Calculated properties

An ordered monolayer of the phosphonic acid C18H39O3P (R-PO(OH)2 → RPO3H* + H*, R = octadecyl, H* on a surface anion) on bare m-WO3(001) surface was studied in BEEF-vdW on rev-vdW-DF2 geometries (remark: this kind of calculation missed its lab check; at one density or more, protons moved, so the layer isn't quite the equation's product), where its preferred areal density based on per-molecule energy (1.84 versus 3.69) equals 1.84 molecules/nm².
Within BEEF-vdW on rev-vdW-DF2 geometries, an ordered monolayer of the alkyne C20H38 (R-C≡CH → RCC* + ½ H2, R = octadecyl) on clean Cu(100) (remark: this kind of calculation missed its lab check) is found to have a surface density that minimises the energy per adsorbed molecule (3.94, 4.51 and 5.26 compared) of 3.94 molecules/nm².
Within optB88-vdW on rev-vdW-DF2 geometries, an ordered monolayer of the phosphonic acid C10H6F17O3P (R-PO(OH)2 → RPO3H* + H*, R = 1H,1H,2H,2H-perfluorodecyl, H* on a surface anion) on bare m-ZrO2(-111) surface (remark: this kind of calculation missed its lab check; at one density or more, protons moved, so the layer isn't quite the equation's product) is found to have a preferred areal density based on per-molecule energy (2.25 versus 3.38) of 2.25 molecules/nm².
Within r²SCAN+rVV10 on rev-vdW-DF2 geometries, an ordered monolayer of the amine C6H7N (R-NH2 → RNH2*, R = phenyl) on clean Mo(110) (remark: this kind of calculation missed its lab check) is found to have a surface density that minimises the energy per adsorbed molecule (3.58, 4.09 and 4.77 compared) of 3.58 molecules/nm².
An ordered monolayer of the thiol C7H8S (R-SH → RS* + ½ H2, R = benzyl) on clean Ru(0001) was studied in rev-vdW-DF2 (remark: this kind of calculation missed its lab check), where its surface density that minimises the energy per adsorbed molecule (3.17, 3.97 and 4.54 compared) equals 3.17 molecules/nm².
An ordered monolayer of the phosphonic acid C12H27O3P (R-PO(OH)2 → RPO3H* + H*, R = dodecyl, H* on a surface anion) on bare monoclinic HfO2(001) was studied in r²SCAN+rVV10 on rev-vdW-DF2 geometries (remark: this kind of calculation missed its lab check; at one density or more, includes a rearrangement of the surface; at one density or more, protons moved, so the layer isn't quite the equation's product), where its preferred areal density based on per-molecule energy (2.53 versus 3.79) equals 2.53 molecules/nm².
Within BEEF-vdW on rev-vdW-DF2 geometries, an ordered monolayer of the amine C6H7N (R-NH2 → RNH2*, R = phenyl) on clean W(110) (remark: this kind of calculation missed its lab check) is found to have a surface density that minimises the energy per adsorbed molecule (3.54, 4.04 and 4.72 compared) of 3.54 molecules/nm².
An ordered monolayer of the alkene C8H8 (Si-H* + R-CH=CH2 → Si-CH2CH2R*, R = phenyl) on Si(111), with one H on each top Si atom was studied in optB88-vdW on rev-vdW-DF2 geometries (remark: this kind of calculation missed its lab check), where its surface density that minimises the energy per adsorbed molecule (3.13, 3.91 and 5.21 compared) equals 3.91 molecules/nm².
An ordered monolayer of the sulfonic acid C8H18O3S (R-SO3H → RSO3* + ½ H2, R = octyl) on clean Co(0001) was studied in BEEF-vdW on rev-vdW-DF2 geometries (remark: this kind of calculation missed its lab check), where its surface density that minimises the energy per adsorbed molecule (3.17, 3.81 and 4.76 compared) equals 3.17 molecules/nm².
An ordered monolayer of the carboxylic acid C3H6O2 (R-COOH → RCOO* + H*, R = ethyl, H* on a surface anion) on TiO2 (anatase, (101) surface, no adsorbates) was studied in rev-vdW-DF2 (remark: this kind of calculation missed its lab check; at one density or more, protons moved, so the layer isn't quite the equation's product), where its surface density that minimises the energy per adsorbed molecule (2.58, 3.45 and 5.17 compared) equals 3.45 molecules/nm².
Within optB88-vdW on rev-vdW-DF2 geometries, an ordered monolayer of the carboxylic acid C13H26O2 (R-COOH → RCOO* + H*, R = dodecyl, H* on a surface anion) on bare (0001)-oriented α-Al2O3 substrate (remark: this kind of calculation missed its lab check) is found to have a surface density that minimises the energy per adsorbed molecule (2.56, 3.41 and 5.11 compared) of 3.41 molecules/nm².
Within optB88-vdW on rev-vdW-DF2 geometries, an ordered monolayer of the phosphonic acid C6H7O3P (R-PO(OH)2 → RPO3H* + H*, R = phenyl, H* on a surface anion) on pristine (111) face of Cu2O (remark: this kind of calculation missed its lab check; a non-stoichiometric surface may be more stable; at one density or more, not every molecule is bonded to the surface; at one density or more, protons moved, so the layer isn't quite the equation's product; at one density or more, includes a rearrangement of the surface) is found to have a preferred areal density based on per-molecule energy (3.23 versus 4.84) of 3.23 molecules/nm².